DFT results

Hf4ZrTiN4 in P2/m, monoclinic by rev-vdW-DF2 (remark: doubtful: it includes the strain energy of another functional's geometry) => energy relative to the composition-weighted average of Hf2ZrN2 and Hf2TiN2 in their R-3m forms 11.24 meV atom⁻¹